DFT results

## NiB4 (No. 166)
HSE06 results
compression modulus: 264 GPa

## NaAg2YCl6 (R3)
optB88-vdW results
computed smallest direct gap: 2.818 eV

## Ag3Au3O4 (R-3m), +2.4% uniaxial strain along [0001]
r²SCAN results
DOS within ~0.2 eV of EF: 0.707 states/eV per atom
strain-induced change in total energy: 1.263 meV/atom
uniaxial stress σ (positive in tension): 1.185 GPa

## C2I4O2Pt2 (No. 15)
r2SCAN+D3(BJ) results
computed energy gap: 1.84 eV

## AlW6Ta (No. 123)
MACE-MPA-0 (machine-learned potential) results
lowest Γ-point phonon frequency excluding acoustic modes (imaginary reported as negative): 106.1 cm-1

## TaBaNO2 (No. 123)
GGA-PBEsol results
compression modulus: 204 GPa

## Zn2PdAgTi8 (No. 139)
LDA results
remark: doubtful: it includes the strain energy of another functional's geometry
E_form: -0.20 eV per atom

## TiHfP (No. 189)
TASK results
DOS within ~0.2 eV of EF: 0.788 states/eV per atom

## FeZr3Se6 (No. 148)
PET-OMat-S (machine-learned potential) results
lowest Γ-point phonon frequency excluding acoustic modes (imaginary reported as negative): 95.95 cm-1

## CrSeBr (C2/m), spins parallel
HSE12 results
computed energy gap: 1.98 eV

## MnAgS2 (No. 160)
SCAN results
remark: doubtful: it includes the strain energy of another functional's geometry
E_form: -0.48 eV per atom

## Pt3Co (No. 221)
LDA+SOC results
DOS within ~0.2 eV of EF: 1.416 states/eV per atom
largest atomic spin magnetic moment: 1.724 μB
largest absolute orbital contribution to an atom's magnetic moment: 0.056 μB
measured: ordered moment = 1.64 μB (Cu3Au type, for Co, atomically ordered)